- layered perovskite K2SrTa2O7: PBEsol electron band mass 0.43 m_e
- Al4SiC4 [P63mc]: r2SCAN-L orientationally averaged effective hole mass (harmonic average) 1.098 m_e